* Ta3Si4C5Ge2 (space group Cm): SCAN density of states within about 0.4 eV of the Fermi energy 0.281 states/eV per atom
* Fe (space group Im3̄m), without spin polarization: PBEsol density of states within about 0.4 eV of the Fermi energy 2.801 states/eV per atom
* ordered Sn₀.₂₅Ge₀.₇₅ (space group Cm): r2SCAN density of states within about 0.4 eV of the Fermi energy 0.058 states/eV per atom
* ordered W₀.₇₅Mo₀.₂₅Si₂ (space group Immm): PBE density of states within about 0.4 eV of the Fermi energy 0.123 states/eV per atom
* ordered Sn₀.₅Si₀.₅Pb₂ (space group P3m1), at a pressure of 3 GPa: PBE density of states within about 0.4 eV of the Fermi energy 0.273 states/eV per atom
* S₂W (space group P2₁/c), -3% strain along [001], no Poisson relaxation: GFN1-xTB (tight binding) density of states within about 0.4 eV of the Fermi energy 0.203 states/eV per atom, strain-induced change in total energy 9.878 meV atom⁻¹, uniaxial stress σ (positive in tension) -6.801 GPa
* W3MoGeSi7 (space group Cm), +1.2% biaxial strain in the (001) plane: PBEsol density of states within about 0.4 eV of the Fermi energy 0.156 states/eV per atom, strain-induced change in total energy 6.068 meV atom⁻¹, average in-plane stress (σ_xx + σ_yy)/2 (tensile > 0) 5.980 GPa
* TaNbN2 (space group P-6), -3% biaxial strain in the (0001) plane: PW91 density of states within about 0.4 eV of the Fermi energy 0.125 states/eV per atom
* WMo2VS8 (space group Imm2), +2.25% shear strain between [001] and [010]: PBE density of states within about 0.4 eV of the Fermi energy 0.230 states/eV per atom
* AsBi₇Se₄ (space group P3m1), [11̄00]–[0001] shear strain: +3%: PBE+D4 density of states within about 0.4 eV of the Fermi energy 0.376 states/eV per atom
* Ga₂NbNi₉ (space group P4/mmm): LAK (remark: doubtful: the average over energy may be far from the value at the Fermi level itself, and can even change the other way) density of states within about 0.4 eV of the Fermi energy 0.516 states/eV per atom
* MgCo6Si6 (space group P6/mmm), on the lattice of MgCo6Ge6: PBEsol density of states within about 0.4 eV of the Fermi energy 0.568 states/eV per atom